Simulation summary

Q: What does TPSS give for As2 Ca1 Ru2 (space group I4/mmm)?
A: The density of states within about 0.2 eV of the Fermi level is 0.306 states/eV per atom.